First-principles data

At the r2SCAN+rVV10 level, CoGaTe₃ [P-3m1] shows a cell volume per atom of 25.1 A^3/atom.
According to GGA-PBEsol, Ti₂TaMoC₄ [P2/m] has a cell volume per atom of 10.2 A^3/atom.
According to r²SCAN, KYMg₂S₄ [P-3m1] has a cell volume per atom of 24.4 A^3/atom.
According to r²SCAN, Cs₄ZnGa₂SnTe₈ [Cc] has a cell volume per atom of 41.3 A^3/atom.